DFT results

SCAN+rVV10 gives Ta substituting for Nb (site 5 of 5) in Nb2AsP in C2 (1 in 16) (remark: doubtful: it includes the strain energy of another functional's geometry) an energy of substitution of 0.3 eV. LAK gives Ag substituting for Al in Ti3Al in P63/mmc (1 in 6) (remark: doubtful: it includes the strain energy of another functional's geometry) an energy of substitution of 2.3 eV. r²SCAN gives an O$_\text{F}$ center in MgTl$_{2}$MnF$_{6}$ in Fm$\bar{3}$m (on 1 of 18 sublattice sites) an energy of substitution of 2.4 eV. LDA gives Se substituting for At (2-fold site) in a sheet of LaAt3 (1 in 24) (remark: doubtful: it includes the strain energy of another functional's geometry) an energy of substitution of 1.3 eV. r²SCAN predicts that Hf substituting for Zr in ZrW2O8 in Pmn21 (1 in 4) (remark: doubtful) has an energy of substitution of -0.2 eV. r2SCAN+rVV10+SOC gives a Br$_\text{S}$ center in Pt$_{2}$AgS$_{4}$ in I4$_{1}$/amd (on 1 of 16 sublattice sites) (remark: doubtful: it includes the strain energy of another functional's geometry) an energy of substitution of 0.4 eV. TPSS gives an Y$_\text{Nb}$ center in 2H-NbS$_{2}$ in P6$_{3}$/mmc (on 1 of 8 sublattice sites) (remark: doubtful: it includes the strain energy of another functional's geometry) an energy of substitution of 0.0 eV. HSE06 predicts that Pb substituting for Nb in delta′-NbN in P63/mmc (1 in 18) (remark: doubtful: it includes the strain energy of another functional's geometry) has an energy of substitution of 7.2 eV. r2SCAN+D4 predicts that a S$_\text{Se}$ center in La$_{6}$As$_{3}$TeSe$_{2}$ in P$\bar{1}$ (on 1 of 6 sublattice sites) (remark: doubtful: it includes the strain energy of another functional's geometry) has an energy of substitution of -0.3 eV. SCAN+rVV10 predicts that a W$_\text{Zr}$ center in Hf$_{3}$Zr$_{2}$CN$_{4}$ in C2/m (on 1 of 6 sublattice sites) (remark: doubtful: it includes the strain energy of another functional's geometry) has an energy of substitution of 3.3 eV. r2SCAN+SOC predicts that As substituting for Se in stannite Cu2CdGeSe4 in I-42m (1 in 16) (remark: doubtful: it includes the strain energy of another functional's geometry) has an energy of substitution of 1.0 eV. r²SCAN gives a Sn$_\text{Al}$ center (5-fold site) in Ca$_{2}$Pt$_{4}$Al$_{3}$Si in P$\bar{4}$m2 (on 1 of 12 sublattice sites) an energy of substitution of 1.0 eV. MACE-MPA-0 (machine-learned potential) predicts that an O$_\text{N}$ center (next to 2 Ru) in La$_{2}$RuN$_{3}$ in Immm (on 1 of 15 sublattice sites) has an energy of substitution of -2.7 eV. MS1 predicts that Si substituting for Se in tetradymite-type Bi2Te2Se in R-3m (1 in 7) (remark: doubtful: it includes the strain energy of another functional's geometry) has an energy of substitution of 3.1 eV. HSE06 gives a Zr$_\text{Y}$ center in YSc$_{7}$ in Fm$\bar{3}$m (on 1 of 4 sublattice sites) an energy of substitution of -0.3 eV. r²SCAN gives a Cl$_\text{O}$ center in Sr$_{2}$MnGe$_{2}$OS$_{6}$ in P$\bar{4}$2$_{1}$m (on 1 of 4 sublattice sites) (remark: not the ground state) an energy of substitution of 3.6 eV. rVV10 gives a Cl$_\text{C}$ center in rhombohedral graphite (C) in R$\bar{3}$m (on 1 of 64 sublattice sites) (remark: doubtful: the cell's symmetry or starting geometry may have kept it from a lower structure) an energy of substitution of 8.2 eV. HSE06 predicts that a Se$_\text{P}$ center (site 2 of 2) in Sc$_{8}$P$_{3}$S$_{4}$ in C2/m (on 1 of 6 sublattice sites) (remark: doubtful: it includes the strain energy of another functional's geometry) has an energy of substitution of 0.0 eV. r2SCAN+SOC gives a Hg$_\text{Au}$ center in Pd$_{3}$AuBi$_{6}$Sb$_{2}$ in R$\bar{3}$ (on 1 of 4 sublattice sites) an energy of substitution of 0.5 eV. vdW-DF2 predicts that a Co$_\text{Pd}$ center in CaPd$_{2}$NiGa$_{4}$ in R$\bar{3}$m (on 1 of 8 sublattice sites) (remark: doubtful: it includes the strain energy of another functional's geometry) has an energy of substitution of 0.7 eV. MACE-MPA-0 (machine-learned potential) gives an In$_\text{Tl}$ center in Ba$_{2}$TlNbO$_{6}$ in I4/m (on 1 of 4 sublattice sites) an energy of substitution of -2.4 eV. PET-OMat-S (machine-learned potential) gives a P$_\text{B}$ center in CrB-type NbB in Cmcm (on 1 of 14 sublattice sites) an energy of substitution of 0.7 eV. r²SCAN predicts that a Ge$_\text{Pb}$ center in K$_{2}$PbSeTe in P$\bar{1}$ (on 1 of 6 sublattice sites) has an energy of substitution of 0.6 eV. r2SCAN+SOC gives As substituting for Se in Cu2CdSnS2Se2 in C2 (1 in 8) (remark: doubtful: it includes the strain energy of another functional's geometry) an energy of substitution of 1.1 eV.